Calculated properties

With r2SCAN, we obtain for a neutral missing scandium atom in ordered Sc₀.₂₅Ga₀.₂₅Al₀.₅N (Cmmm, orthorhombic) (supercell of 32 atoms) a cell spin magnetic moment of 2.959 μB and a largest single-site spin moment (m_max) of 0.327 μB.
Calculations on NiPd3Au3In2 (Cm) with r2SCAN yield a mean Pd–neighbor distance (12 nearest neighbors) of 2.862 angstrom and a mean Ni–neighbor distance (12 nearest neighbors) of 2.832 angstrom.